Simulation summary

## hexagonal GeO2, F(O)–Y(Ge) pair, charge +1, spin 1/2, about C1 symmetry, nucleus: Ge with 4 O at 1.73 to 1.80 Å, 1.8 Å from the atom with the most spin
DD-PBE0 on HSE06 geometries results
quadrupole coupling eQVzz/h of ⁷³Ge: -20.5 MHz
net spin on the atom (in its Voronoi cell): -0.008 electrons